Formula & System & Method & Remark & Reaction enthalpy at 298 K [eV] \\
\hline
reaction Ir(hfac)(CO)2(g) + 1/2 SiH4(g) → Ir(s) + 1/2 SiH3OC(CF3)(CHC(CF3)(O))(g) + 1/2 Hhfac(g) + 2 CO(g) & Hhfac: hexafluoroacetylacetone (enol), hfac: hexafluoroacetylacetonate & ωB97M(2) with measured sublimation enthalpies & the same calculation in ωB97M-V missed its lab check & 1.06 \\
reaction 5 Mo((CH3)3CN)2(N(CH3)2)2(g) + Si3H8(g) → Mo5Si3(s) + 10 CH3C(CH2)CH3(g) + 20 HCN(g) + 29 H2(g) & - & ωB97M(2) with measured sublimation enthalpies and rev-vdW-DF2's formation energy of the solid & the same calculation in ωB97M-V missed its lab check & 28.54 \\
the reaction Co(iPr-dad)2(g) + 2/3 Si3H8(g) → CoSi2(s) + 4 CH3CCH(g) + 4 HCN(g) + 26/3 H2(g) & iPr-dad: 1,4-diisopropyl-1,4-diazabutadiene & ωB97M-V with measured sublimation enthalpies and rev-vdW-DF2's formation energy of the solid & this method missed its lab check & 11.82 \\
reaction Cu(dmap)2(g) + 2 Al(CH3)3(g) → Cu(s) + 2 Al(dmap)(CH3)2(g) + 2 CH3(g) & dmap: 1-dimethylamino-2-propoxide & ωB97M(2) with measured sublimation enthalpies & the same calculation in ωB97M-V missed its lab check & -1.30 \\
reaction 2 Ni(iPr-amd)2(g) + 7/2 [AlCl3]2(g) + 13/2 H2(g) → Ni2Al3(s) + 4 Al(iPr-amd)Cl2(g) + 13 HCl(g) & iPr-amd: N,N'-diisopropylacetamidinate & ωB97M(2) with measured sublimation enthalpies and rev-vdW-DF2's formation energy of the solid & the same calculation in ωB97M-V missed its lab check & 5.09 \\
reaction Cu(hfac)(vtms)(g) + 2 Al(CH3)3(g) + 2 H2(g) → CuAl(s) + Al(hfac)(CH3)2(g) + vtms(g) + 4 CH4(g) & hfac: hexafluoroacetylacetonate, vtms: vinyltrimethylsilane, SiC5H12 & ωB97M(2) with measured sublimation enthalpies and rev-vdW-DF2's formation energy of the solid & the same calculation in ωB97M-V missed its lab check & -4.43 \\
the reaction 7/5 WO2Cl2(g) + 4/5 SiH(CH3)3(g) → W(s) + 2/5 WOCl3(g) + 4/5 SiCl2(g) + 12/5 CO(g) + 4 H2(g) & - & CCSD(T) with measured sublimation enthalpies & - & 5.38 \\
reaction 7/4 TiI4(g) + 4 Si2Cl6(g) → TiSi(s) + 3/4 TiCl4(g) + 7 SiCl3I(g) & - & ωB97M-V with measured sublimation enthalpies and rev-vdW-DF2's formation energy of the solid & this method missed its lab check & -1.35 \\